Simulation summary

## Pb5Sn3SeTe7 (R3m), Sb substituting for Te (site 5 of 7), 4.76% Sb
HSE06 results
calculated widest gap near the Fermi level: 0.678 eV
calculated gap between filled and empty levels: 0.000 eV

## La3Ag4Sn2Ge2 (C2/m), (110) surface, 6.5 Å film
HSE06 results
work function: 3.3 eV

## Mn2 Si1 W1 (P4/mmm, tetragonal), neutral Mn-on-Si antisite, 32-site supercell
r2SCAN results
remark: doubtful: the moment doesn't fit the electron count, so bands are partly filled on this k-mesh
net spin moment of the cell: 1.963 μB
largest spin moment on one atom: 2.850 μB

## In1 N2 Sc1 (P3m1, trigonal), (11-20) surface, slab thickness = 7.1 Å
HSE06 results
ionization energy: 5.1 eV

## WMoS2Te2 (P2/m), sheet, 2 layers
HSE06+D3 results
cleavage energy: 0.4 J/m²

## La4 Rh3 (I-43d, cubic), neutral La self-interstitial, 28-site supercell
PBEsol results
remark: doubtful: the average over energy may be far from the value at the Fermi level itself, and can even change the other way
density of states within about 0.4 eV of the Fermi level: 0.747 states/eV per atom

## Co8 Ni1 (I4/mmm, tetragonal), neutral H interstitial, 27-site supercell
PBEsol+DMFT results
largest lasting moment of a d shell in the paramagnet: 0.718 μB
largest instantaneous moment of a d shell: 1.604 μB

## Al1 Hf2 Ni2 Sb1 (I-42d, tetragonal), (100) surface, slab thickness = 10.5 Å
r2SCAN+rVV10 results
remark: doubtful: the gap is so narrow that the bands may be crossed or inverted
calculated band gap: 0.0 eV

## FrNa2SbS4 (I-42m)
TASK results
hole mass (harmonic mean over directions): 1.745 m_e

## Mo10 W1 (C2/m, monoclinic), (100) surface, slab thickness = 9.5 Å
r2SCAN+SOC results
work function: 4.3 eV

## Hf2MnNi9 (P4/mmm), neutral Ni vacancy (site 4 of 4), 48-atom cell
PBEsol results
density of states within about 0.4 eV of the Fermi level: 0.738 states/eV per atom
spin polarisation near the Fermi level: 19.39 %
net spin moment of the cell: 16.9 μB
largest spin moment on one atom: 3.393 μB

## Zr4InN2 (Cmcm)
r2SCAN results
lattice constant a: 3.432 Å
lattice constant b: 11.42 Å
lattice constant c: 11.83 Å

## nickel monoselenide (P42/mnm, tetragonal), (101) surface, slab thickness = 9.3 Å
HSE06 results
density of states within about 0.2 eV of the Fermi level: 0.470 states/eV per atom

## Hf3GeO8 (I-42m), Sc substituting for Hf (8-fold site), 1 in 12
r2SCAN+D3(BJ) results
substitution energy: 3.0 eV

## Rh5 Zn1 (P4/mmm, tetragonal)
PBEsol results
bulk modulus: 254 GPa

## Pt6 Si1 Y2 (C2/m, monoclinic), (001) surface, slab thickness = 11.7 Å
r2SCAN results
work function: 4.7 eV